{"compound": "Rb₂PtH₆", "space_group": "Fm-3m, No. 225", "method": "DFT-r2SCAN", "density ρ [g/cm3]": 4.02, "energy relative to the most stable decomposition products [meV atom⁻¹]": -101, "cohesive energy [eV/atom]": 2.83}
{"compound": "Zn₆Ge₃Se₅S₇", "space_group": "Cm, No. 8", "method": "DFT-r2SCAN", "density ρ [g/cm3]": 4.31, "energy relative to the most stable decomposition products [meV atom⁻¹]": 29, "cohesive energy [eV/atom]": 3.24}
{"compound": "Ba₂OsC₂", "space_group": "P-3m1, No. 164", "method": "DFT-PBE", "density ρ [g/cm3]": 6.76, "energy relative to the most stable decomposition products [meV atom⁻¹]": 90, "cohesive energy [eV/atom]": 5.54, "DOS(E_F) [per eV per atom]": 0.14}
{"compound": "YBi2O4Br", "space_group": "P4/mmm", "method": "DFT-r2SCAN", "density ρ [g/cm3]": 7.76, "energy relative to the most stable decomposition products [meV atom⁻¹]": -73, "cohesive energy [eV/atom]": 4.85}
{"compound": "Ba₄Ge", "space_group": "Pm-3m, No. 221", "method": "DFT-r2SCAN", "density ρ [g/cm3]": 3.51, "cohesive energy [eV/atom]": 2.65, "DOS(E_F) [per eV per atom]": 0.36}
{"compound": "Dy₂Ge₂O₇", "space_group": "P2₁/c, No. 14", "method": "DFT-r2SCAN", "density ρ [g/cm3]": 7.21, "energy relative to the most stable decomposition products [meV atom⁻¹]": 64}
{"compound": "NbRuOsGa", "space_group": "F-43m, No. 216", "method": "DFT-r2SCAN", "density ρ [g/cm3]": 12.76, "cohesive energy [eV/atom]": 6.38, "DOS(E_F) [per eV per atom]": 0.053}
{"compound": "LaRe₆Ge₂", "space_group": "P4/mmm, No. 123", "method": "DFT-r2SCAN", "density ρ [g/cm3]": 15.18, "energy relative to the most stable decomposition products [meV atom⁻¹]": 80, "DOS(E_F) [per eV per atom]": 0.43}
{"compound": "Cu₃TiTe₄", "space_group": "P-43m, No. 215", "method": "r2SCAN+rVV10", "density ρ [g/cm3]": 6.18, "energy relative to the most stable decomposition products [meV atom⁻¹]": 10, "cohesive energy [eV/atom]": 3.79, "DOS(E_F) [per eV per atom]": 0.86}
{"compound": "Pt3Si5P", "space_group": "Imm2", "method": "DFT-r2SCAN", "density ρ [g/cm3]": 8.65, "energy relative to the most stable decomposition products [meV atom⁻¹]": 189, "cohesive energy [eV/atom]": 5.20, "DOS(E_F) [per eV per atom]": 0.28}
{"compound": "Nb₆HgIn", "space_group": "Pm-3, No. 200", "method": "DFT-r2SCAN", "density ρ [g/cm3]": 9.80, "energy relative to the most stable decomposition products [meV atom⁻¹]": 69, "DOS(E_F) [per eV per atom]": 1.34}
{"compound": "K₂SnF₆", "space_group": "P31c, No. 159", "method": "DFT-r2SCAN", "density ρ [g/cm3]": 3.53, "cohesive energy [eV/atom]": 4.11}
{"compound": "AcSI", "space_group": "P4/nmm, No. 129", "method": "vdW-DF-cx", "density ρ [g/cm3]": 6.62, "energy relative to the most stable decomposition products [meV atom⁻¹]": -22}
{"compound": "NaSbTe₂", "space_group": "R-3m, No. 166", "method": "r2SCAN+rVV10", "density ρ [g/cm3]": 5.35, "energy relative to the most stable decomposition products [meV atom⁻¹]": -30, "cohesive energy [eV/atom]": 2.77, "experimental value": "NaSbTe2 (cubic, Fm-3m): density 5.24 g/cm³ (calculated from lattice parameters; quenched, metastable)"}
{"compound": "Ti2Cu2SiP", "space_group": "P4mm", "method": "DFT-PBEsol", "density ρ [g/cm3]": 5.94, "DOS(E_F) [per eV per atom]": 0.50}
{"compound": "Rb₂Te₅", "space_group": "Cmcm, No. 63", "method": "r2SCAN+rVV10", "density ρ [g/cm3]": 4.96, "energy relative to the most stable decomposition products [meV atom⁻¹]": -20, "cohesive energy [eV/atom]": 2.67}
{"compound": "La₂I", "space_group": "P-3m1, No. 164", "method": "DFT-PBEsol", "density ρ [g/cm3]": 6.40, "DOS(E_F) [per eV per atom]": 1.31}
{"compound": "WTeO₆", "space_group": "P2₁/c, No. 14", "method": "DFT-r2SCAN", "density ρ [g/cm3]": 6.86, "energy relative to the most stable decomposition products [meV atom⁻¹]": 25, "cohesive energy [eV/atom]": 5.01}
{"compound": "Bi(OH)F₂", "space_group": "Cc, No. 9", "method": "DFT-r2SCAN", "density ρ [g/cm3]": 6.84, "energy relative to the most stable decomposition products [meV atom⁻¹]": 58, "cohesive energy [eV/atom]": 3.74}
{"compound": "SnOF₂", "space_group": "C2/c, No. 15", "method": "r2SCAN+rVV10", "density ρ [g/cm3]": 5.46, "energy relative to the most stable decomposition products [meV atom⁻¹]": 53, "cohesive energy [eV/atom]": 4.37, "experimental value": "SnOF2 (cubic): density 4.77 g/cm³"}
{"compound": "Li₃Tl₅Sb", "space_group": "P6₃/mcm, No. 193", "method": "DFT-r2SCAN", "density ρ [g/cm3]": 8.46, "energy relative to the most stable decomposition products [meV atom⁻¹]": 181, "cohesive energy [eV/atom]": 2.12, "DOS(E_F) [per eV per atom]": 0.29}
{"compound": "Tl2TiO3", "space_group": "P21/m", "method": "r2SCAN+rVV10", "density ρ [g/cm3]": 7.78, "energy relative to the most stable decomposition products [meV atom⁻¹]": 13, "cohesive energy [eV/atom]": 5.11}
{"compound": "InGeTe₃", "space_group": "R-3, No. 148", "method": "DFT-r2SCAN", "density ρ [g/cm3]": 5.66, "energy relative to the most stable decomposition products [meV atom⁻¹]": -34, "cohesive energy [eV/atom]": 2.90}
{"compound": "LuCl3", "space_group": "C2/m", "method": "r2SCAN+rVV10", "density ρ [g/cm3]": 4.14, "energy relative to the most stable decomposition products [meV atom⁻¹]": -1119, "cohesive energy [eV/atom]": 4.75, "experimental value": "density 3.98 g/cm³ (given as specific gravity)"}
{"compound": "BaPbO₂", "space_group": "C2/c, No. 15", "method": "DFT-r2SCAN", "density ρ [g/cm3]": 7.80, "cohesive energy [eV/atom]": 4.67}
{"compound": "SrPb₄(PO₄)₃(OH)", "space_group": "P6₃, No. 173", "method": "DFT-r2SCAN", "density ρ [g/cm3]": 6.43, "energy relative to the most stable decomposition products [meV atom⁻¹]": -7, "cohesive energy [eV/atom]": 5.03}
{"compound": "Cs₃Rb(O₂)₂", "space_group": "Pmm2, No. 25", "method": "r2SCAN+rVV10", "density ρ [g/cm3]": 4.64, "energy relative to the most stable decomposition products [meV atom⁻¹]": 7, "cohesive energy [eV/atom]": 3.03}
{"compound": "PON", "space_group": "C2, No. 5", "method": "DFT-r2SCAN", "density ρ [g/cm3]": 2.67, "energy relative to the most stable decomposition products [meV atom⁻¹]": 6, "cohesive energy [eV/atom]": 4.95}
{"compound": "Rb2PtI4", "space_group": "P4/mmm", "method": "r2SCAN+rVV10", "density ρ [g/cm3]": 4.72, "energy relative to the most stable decomposition products [meV atom⁻¹]": 46, "cohesive energy [eV/atom]": 2.97}
{"compound": "CaRhP", "space_group": "Pnma, No. 62", "method": "BEEF-vdW", "density ρ [g/cm3]": 5.41, "DOS(E_F) [per eV per atom]": 0.50}
{"compound": "In₂GaAlO₆", "space_group": "Cm, No. 8", "method": "DFT-r2SCAN", "density ρ [g/cm3]": 5.81, "cohesive energy [eV/atom]": 5.08}
{"compound": "ZrGeTe3Se", "space_group": "P21/m", "method": "DFT-r2SCAN", "density ρ [g/cm3]": 5.46, "energy relative to the most stable decomposition products [meV atom⁻¹]": 26, "cohesive energy [eV/atom]": 3.83}